We ran r²SCAN on Sc4CuAu3 [R-3m] and found that its states at the Fermi level is 0.59 per eV per atom.
We ran r²SCAN on Li$_{6}$Bi$_{2}$O$_{7}$ [P2$_{1}$/c] and found that its states at the Fermi level is 0.023 per eV per atom.
We ran r²SCAN on Ti$_{2}$Fe$_{2}$Pt$_{2}$GaAl [P$\bar{4}$m2] and found that its states at the Fermi level is 0.32 per eV per atom.
When Cu$_{2}$GeF$_{6}$ [P4$_{2}$/mnm] is calculated with r²SCAN, the states at the Fermi level is 0.069 per eV per atom.
We ran r²SCAN on Sc$_{6}$Co$_{2}$Si [Immm] and found that its states at the Fermi level is 0.45 per eV per atom.
When AgCu2SiS4 [I-42m] is calculated with r²SCAN, the states at the Fermi level is 0.74 per eV per atom.
We ran r2SCAN+rVV10 on Ba$_{12}$Pt$_{2}$Bi$_{5}$ [C2/m] and found that its states at the Fermi level is 0.15 per eV per atom.
We ran r²SCAN on Ca5In2Ge [I4/mcm] and found that its states at the Fermi level is 0.65 per eV per atom.
When MnPd3 [I4/mmm] is calculated with r²SCAN, the states at the Fermi level is 0.65 per eV per atom.
We ran r2SCAN+rVV10 on Sr$_{6}$As$_{3}$F [Cmc2$_{1}$] and found that its states at the Fermi level is 0.36 per eV per atom.
We ran r²SCAN on CaLa$_{4}$Y$_{3}$S$_{8}$ [R$\bar{3}$m] and found that its states at the Fermi level is 0.52 per eV per atom.
We ran r²SCAN on HfCuAl [P$\bar{6}$m2] and found that its states at the Fermi level is 0.47 per eV per atom.
When La3BiTe2 [Cmmm] is calculated with r2SCAN+rVV10, the states at the Fermi level is 0.52 per eV per atom.
When YCrMnSi$_{2}$ [I$\bar{4}$m2] is calculated with r²SCAN, the states at the Fermi level is 0.34 per eV per atom.
We ran r²SCAN on Yb2ScSbO6 [P21/c] and found that its states at the Fermi level is 0.44 per eV per atom.
When LaAuAl$_{6}$ [P4/mmm] is calculated with r²SCAN, the states at the Fermi level is 0.24 per eV per atom.
We ran r²SCAN on Sr$_{5}$Pt$_{2}$ [C2/c] and found that its states at the Fermi level is 0.55 per eV per atom.
When Zr$_{8}$Cu [I4/mmm] is calculated with r²SCAN, the states at the Fermi level is 1.27 per eV per atom.
We ran r²SCAN on Ta$_{5}$Nb$_{2}$W [Pbam] and found that its states at the Fermi level is 0.97 per eV per atom.
We ran r²SCAN on Pd$_{3}$PtAu [P2$_{1}$/c] and found that its states at the Fermi level is 1.15 per eV per atom.
We ran r²SCAN on YRh2Al2 [P4/nmm] and found that its states at the Fermi level is 0.49 per eV per atom.
When CaRuZn [Imma] is calculated with r²SCAN, the states at the Fermi level is 0.53 per eV per atom.
When Dy$_{5}$S$_{7}$ [C2/m] is calculated with r²SCAN, the states at the Fermi level is 0.11 per eV per atom.